{"compound": "tetragonal Cr4Mo", "space_group": "I4/m", "method": "DFT-PBEsol", "remark": "without LO-TO splitting", "top zone-centre optical mode [cm^-1]": 328}
{"compound": "BaCa2Br6", "space_group": "P-31m", "method": "DFT-PBEsol", "remark": "without LO-TO splitting", "top zone-centre optical mode [cm^-1]": 210}